Crystal & Space group & Case & Method & Remark & Result \\
\hline
monoclinic Al3GaPAs3 & Cm & - & PET-OMAD-S (machine-learned potential) & - & volume per atom 22.2 Å³ per atom \\
Al3In3P2Bi3Sb & Pmm2 & - & DFT-r2SCAN & - & volume per atom 30.1 Å³ per atom \\
rhombohedral TiTa3C3Si & R3m & - & MACE-MPA-0 (machine-learned potential) & without LO-TO splitting & highest Γ-point phonon frequency 635 cm⁻¹ \\
rhombohedral Sr2AsCl & R-3m & - & DFT-PBEsol & - & directionally averaged hole effective mass (harmonic mean) 0.561 m_0; G_H 18.87 GPa; VRH Young's modulus 47.05 GPa; second-order elastic constant C11 64.74 GPa; second-order elastic constant C12 20.85 GPa \\
orthorhombic In2B2As3Bi & Fmm2 & - & BEEF-vdW & - & DOS within ~0.2 eV of E_F 0.437 states/eV per atom \\
Cs4Au2AsP & Amm2 & -1.6% uniaxial strain along [100] & DFT-PBEsol & - & directionally averaged hole effective mass (harmonic mean) 0.778 m_0; E_strained − E_unstrained 0.406 meV per atom; applied uniaxial stress (σ > 0 for tension) -0.228 GPa \\
orthorhombic WMoAuAl5 & Pmm2 & - & DFT-r2SCAN & - & ΔE_f -0.29 eV per atom \\
trigonal NdAlSi2 & P-3m1 & +2.4% biaxial strain in the (0001) plane, other dimensions held & BLYP+U+SOC & - & DOS within ~0.2 eV of E_F 0.339 states/eV per atom; max. atomic spin moment m_s 2.844 Bohr magnetons; max. abs. orbital moment on a single atom 1.210 Bohr magnetons \\
TiTaCo & Fmmm & - & PBEsol+DMFT & - & largest screened d-shell local moment in the paramagnetic phase 0.160 Bohr magnetons; maximum equal-time d-shell moment 1.621 Bohr magnetons; quasiparticle mass renormalisation 1.180 \\
hexagonal LiBiO2 & P6_3/mmc & - & rSCAN & - & theoretical E_g^dir 2.606 eV \\
orthorhombic Ag2MnGaSe4 & Ama2 & - & DFT-PBEsol & - & crystal density 5.630 g cm⁻³; average distance from each atom to its closest neighbor 2.451 angstrom; unit cell dimension a 8.238 angstrom; b-axis length 8.207 angstrom; unit-cell parameter c 11.45 angstrom \\
orthorhombic MgZnS2 & Pmc2_1 & -1.2% uniaxial strain along [010] & DFT-r2SCAN & - & CBM effective mass 0.24 m_0 \\